Simulation summary

[DFT-HSE06] rhombohedral ordered PbS0.5Se0.5 (R-3m, no. 166), neutral lead-on-selenium antisite defect, 52-atom cell (remark: doubtful): M_tot per cell = 0.000 Bohr magnetons, highest spin moment of any atom = 0.000 Bohr magnetons
[DFT-PBE] wurtzite GeC (P63mc, no. 186), neutral vacant carbon site, 48-atom cell: M_tot per cell = 2 Bohr magnetons, highest spin moment of any atom = 0.110 Bohr magnetons
[DFT-PBE] B3 AlAs, neutral aluminum-on-arsenic antisite defect, 32-atom cell (remark: doubtful): M_tot per cell = 1.99 Bohr magnetons
[DFT-PBEsol] hexagonal MoRu4 (P-6m2, no. 187), ruthenium-site cobalt (site 3 of 5), 12.5% Co (remark: doubtful): M_tot per cell = 1.083 Bohr magnetons
[PBE+D3(BJ)] trigonal ordered AlSe0.25S0.75 (P3m1, no. 156), aluminum-site cadmium (site 1 of 4), 1 in 16 (remark: doubtful: the moment doesn't fit the electron count, so bands are partly filled on this k-mesh): M_tot per cell = 0.780 Bohr magnetons, highest spin moment of any atom = 0.039 Bohr magnetons
[DFT-PBEsol] Ta3VO10 (Amm2), Mo substituting for Ta (site 3 of 3), 1 in 9: M_tot per cell = 1 Bohr magnetons, highest spin moment of any atom = 0.519 Bohr magnetons
[PBE+D3(BJ)] rhombohedral PI3 (R-3, no. 148), neutral vacant iodine site, 32-atom cell: M_tot per cell = 0.999 Bohr magnetons, highest spin moment of any atom = 0.330 Bohr magnetons
[DFT-HSE06] trigonal HfSnSSe3 (P3m1, no. 156), sulfur-site nitrogen, 1 in 4 (remark: doubtful): M_tot per cell = 0.498 Bohr magnetons, highest spin moment of any atom = 0.092 Bohr magnetons
[WC] cubic BaCl2, barium-site potassium, 25% K (remark: doubtful): M_tot per cell = 0.016 Bohr magnetons, highest spin moment of any atom = 0.002 Bohr magnetons
[DFT-PBE] rhombohedral ScCl3 (R-3, no. 148), neutral vacant chlorine site, under +1.5% of biaxial strain in the (0001) plane, 32-atom cell: M_tot per cell = 1 Bohr magnetons, highest spin moment of any atom = 0.226 Bohr magnetons
[DFT-PBE] cubic perovskite KTaO3, neutral native tantalum interstitial, 40-atom cell (remark: doubtful: the moment doesn't fit the electron count, so bands are partly filled on this k-mesh): M_tot per cell = 1.963 Bohr magnetons, highest spin moment of any atom = 0.579 Bohr magnetons
[DFT-PBEsol] HfSnGe2O8 (C2), neutral Ge vacancy (site 1 of 2), 24-atom cell (remark: doubtful: it relaxed to a cell whose proportions differ from the given one's by over 8%): M_tot per cell = 3.999 Bohr magnetons, highest spin moment of any atom = 0.557 Bohr magnetons
[DFT (LDA)] trigonal BiBr3 (P-31m, no. 162), bromine-site tellurium, 16.7% Te: M_tot per cell = 1 Bohr magnetons, highest spin moment of any atom = 0.450 Bohr magnetons
[DFT-PBE] tetragonal ordered Hf0.5Zr0.5SiO4 (I-4, no. 82), silicon-site gallium (site 1 of 2), 1 in 4: M_tot per cell = 1 Bohr magnetons, highest spin moment of any atom = 0.091 Bohr magnetons
[RPBE] hexagonal LaH2F (P6/mmm, no. 191), neutral vacant lanthanum site, 32-atom cell (remark: doubtful): M_tot per cell = 0.491 Bohr magnetons, highest spin moment of any atom = 0.052 Bohr magnetons
[DFT-r2SCAN] trigonal ordered Cd0.125Mg0.875S0.75Te0.25 (P3m1, no. 156), magnesium-site gold (site 3 of 7), 14.3% Au (remark: doubtful): M_tot per cell = 0.118 Bohr magnetons, highest spin moment of any atom = 0.037 Bohr magnetons